Simulation summary

N_O defect in amorphous InGaZnO4 with a low mass density of 5.24 g cm⁻³, oxygen position formerly bound to gallium (1.82 Å), zinc (1.90 Å) and indium (2.11 Å)
functional: DD-PBE0
remark: a learned potential made the glass; not checked against measurements, and a related check on crystals missed; one site in one model; includes a lasting rearrangement of the glass
reaction energy ΔE for V_O (charge 0) + ½N2 → filled site (charge -1) with EF at the conduction band minimum (negative if favourable): -0.33 eV
reaction energy ΔE for V_O (charge +2) + ½N2 → filled site (charge -1) with EF at the conduction band minimum (negative if favourable): -2.28 eV